Computed values

When trigonal ordered In0.5Ga0.5Se0.875Te0.125 (P3m1, No. 156) is calculated with PBEsol+D3(BJ) (remark: doubtful: it includes the strain energy of another functional's geometry), the formation energy is -0.41 eV/atom.
When monoclinic Sn4Si7C (Pm, No. 6) is calculated with HSE06 (remark: doubtful: it includes the strain energy of another functional's geometry), the formation energy is 0.36 eV/atom.
When rhombohedral ordered In0.4Al0.6As0.2Sb0.8 (R3m, No. 160) is calculated with optB88-vdW, the formation energy is -0.24 eV/atom.
We ran optB88-vdW on rhombohedral Cu3Ni2AgIn2 (R3m, No. 160) (remark: doubtful: it includes the strain energy of another functional's geometry) and found that its formation energy is 0.09 eV/atom.
We ran OFR2 on rhombohedral AgMnS2 (R3m, No. 160) and found that its density of states within about 0.2 eV of the Fermi level is 0.405 states/eV per atom, its mean Fermi velocity is 2.949 10⁵ m/s, its spin polarisation near the Fermi level is -49.86 % and its largest spin moment on one atom is 2.080 μB.
When monoclinic Cs2CaZn2S4 (C2/m, No. 12) is calculated with PET-OMAD-S (machine-learned potential), the bulk modulus is 28 GPa.
We ran rVV10 on rhombohedral C4Cl3CoO4Si (R3, No. 146) (at 1.5 GPa) and found that its electron effective mass is 2.99 m_e.
We ran HSE06+D3(BJ) on monoclinic ruthenium tetroxide (RuO4) (C2/c, No. 15) and found that its electron effective mass is 2.20 m_e.
When rhombohedral TaNb2WC4 (R3m, No. 160) is calculated with PET-OMAD-S (machine-learned potential), the formation energy is -0.44 eV/atom.
We ran HSE06+BSE on tetragonal hafnium oxide (HfO2) (P42/nmc, No. 137) (+3% shear strain between [001] and [110]) and found that its refractive index at 589 nm with excitons is 2.248. Experimentally, unstrained HfO2 (phase not stated) has a refractive index of 1.95 (infrared).
We ran HSE06 on Sr2IrO4 (I4/mmm) (remark: doubtful: the cells may be in different spin or electronic states, so their differences needn't come from the stated change) and found that its density of states within about 0.2 eV of the Fermi level is 0.167 states/eV per atom, its elastic constant C11 is 154.8 GPa and its elastic constant C12 is 281.2 GPa.
We ran LDA (VWN) on tetragonal Ta6Mo (I4/mmm, No. 139) and found that its theoretical band gap is 0.00 eV.
When orthorhombic HfSn2 (Cmcm, No. 63) is calculated with PBEsol, the formation energy is -0.31 eV/atom.
When rhombohedral V3Mn4Ga (R-3m, No. 166) is calculated with r2SCAN (remark: doubtful), the formation energy is -0.29 eV/atom.
When tetragonal LaNiNb2O7F (P4/mmm, No. 123) is calculated with MACE-MPA-0 (machine-learned potential) (remark: without LO-TO splitting), the highest zone-center phonon is 969 cm-1.
We ran LDA on tetragonal UNiP2 (P4/nmm, No. 129) (+1% biaxial strain in the (001) plane) and found that its density of states within about 0.2 eV of the Fermi level is 1.348 states/eV per atom, its spin polarisation near the Fermi level is 61.82 % and its largest spin moment on one atom is 0.880 μB.
When Ta11Cr (Cmmm) is calculated with PBEsol, the volume is 17.2 Å³/atom.
When monoclinic PdSeBr (C2/m, No. 12) is calculated with evGW0@r2SCAN, the theoretical smallest direct gap is 2.171 eV.
When tetragonal Sr3Ga (P4/mmm, No. 123) is calculated with vdW-DF3-opt2 (remark: doubtful), the mean Fermi velocity is 3.061 10⁵ m/s.
We ran PBEsol+DMFT on tetragonal VWMoMn (P42/mmc, No. 131) and found that its largest lasting moment of a d shell in the paramagnet is 0.190 μB, its largest instantaneous moment of a d shell is 1.964 μB and its mass enhancement of the quasiparticles is 1.188.
When tetragonal Sc6Ru4FeCo (P4/mmm, No. 123) (+3% uniaxial strain along [100]) is calculated with PBEsol (remark: doubtful), the energy relative to the unstrained cell is 7.556 meV/atom.
We ran HSE06 on orthorhombic ordered Cs0.5K0.25Rb0.25Mg0.5Cd0.5Sb (Fmm2, No. 42) (-1.2% uniaxial strain along [100]) and found that its theoretical smallest direct gap is 0.891 eV, its hole mass (harmonic mean over directions) is 0.394 m_e, its energy relative to the unstrained cell is 0.740 meV/atom and its uniaxial stress, positive in tension is -0.560 GPa.
When Hf4ZrVN4 (Cm) is calculated with v2-sregTM, the theoretical band gap is 0.00 eV.
We ran rSCAN on monoclinic YScO4 (Cm, No. 8) (-0.5% biaxial strain in the (001) plane) and found that its hole mass (harmonic mean over directions) is 2.032 m_e.
When rhombohedral CrGaF6 (R-3, No. 148) (on the lattice of CrAlF6) is calculated with HSE06, the magnetic moment is 0.38 μB/atom.
We ran HSE06 on monoclinic Ti2WAl2 (C2/m, No. 12) (at 10 GPa) and found that its theoretical band gap is 0.00 eV.
When hexagonal ordered Cd2PdGa0.5Al0.5 (P-6m2, No. 187) is calculated with HSE06, the theoretical band gap is 0.00 eV.
When hexagonal SmZn5 (P6/mmm, No. 191) is calculated with PBEsol+SOC, the density of states within about 0.2 eV of the Fermi level is 1.735 states/eV per atom, the largest spin moment on one atom is 5.387 μB and the largest orbital moment on one atom, in size is 1.981 μB.
We ran r2SCAN on Heusler FeCo2Ga and found that its density of states within about 0.2 eV of the Fermi level is 0.385 states/eV per atom, its mean Fermi velocity is 5.007 10⁵ m/s, its spin polarisation near the Fermi level is -4.61 % and its largest spin moment on one atom is 2.914 μB.
We ran PET-OMAD-S (machine-learned potential) on tetragonal Ca2Ir4ZnGa3 (P-4m2, No. 115) and found that its lowest optical phonon at the zone centre (negative if imaginary) is 50.11 cm⁻¹.
When L10 VRh (+1.12% shear strain between [110] and [001]) is calculated with HSE06, the density of states within about 0.2 eV of the Fermi level is 0.774 states/eV per atom, the mean Fermi velocity is 5.991 10⁵ m/s, the energy relative to the unstrained cell is 0.732 meV/atom and the shear stress is 1.463 GPa.
When tetragonal La2HfRh4Si3 (P-4m2, No. 115) is calculated with r2SCAN, the density of states within about 0.2 eV of the Fermi level is 0.463 states/eV per atom.